First-principles data

Ge4NiPt3Zr4 [Pm, no. 6], uniaxial strain ∥ [010]: +3% by DFT-PBEsol -> cell volume per atom 16.6 Å^3/atom
Y2Zr2BiSb [I4mm] by SevenNet-0 (machine-learned potential) -> cell volume per atom 26.2 Å^3/atom
S4Sn2Te2Zr [P-3m1, no. 164], uniaxial strain ∥ [11-20]: -1.5% by r²SCAN+rVV10 -> cell volume per atom 25.9 Å^3/atom
As2BaCu6 [P4/mmm, no. 123] by SevenNet-0 (machine-learned potential) -> cell volume per atom 17.3 Å^3/atom